Computed values

Crystal, Space group, System, Theory, Remark, Magnetic moment [μB/atom], measured
Cs2IrCl6(111) surface, "Fm-3m, no. 225", 17.5 Å film, PBE, -, 0.11, -
γ-Ni(001) surface, -, 3.5 Å film, PBE, -, 0.70, -
L11 NiCu(10-10) surface, "R-3m, no. 166", 5.7 Å film, AM05, -, 0.19, -
CoPd(11-20) surface, "R-3m, no. 166", 5.4 Å film, PBE, -, 1.15, -
L10 NiPt, -, -, rev-vdW-DF2, -, 0.49, "NiPt (disordered, Fm-3m): saturation moment per atom 0.25 μB (disordered, vibrating sample magnetometer)"
FeOCl, "Pmmn, no. 59", "2D form, 2 layers", r2SCAN, not the ground state, 1.67, -
PdNi3, -, "film, in (110) orientation,, about 8 Å thick ({111} on the underlying cubic axes)", PBEsol, -, 0.62, -
orthorhombic CaMnO3(100) surface, -, 5.3 Å film, LAK, not the ground state, 0.60, -